* otherwise clean Ge(001)-2×1, reaction H* + H* → H2(g) (recombinative desorption) at the two atoms of one dimer (Ge-H and Ge-H), 2.56 nm² cell: r2SCAN+rVV10 (remark: not checked against measurements; other bonds change too; the surface rearranged as it relaxed) E_rxn to fully separated products 1.23 eV, reaction energy with products still adsorbed 1.17 eV, E_des of the gaseous product 0.06 eV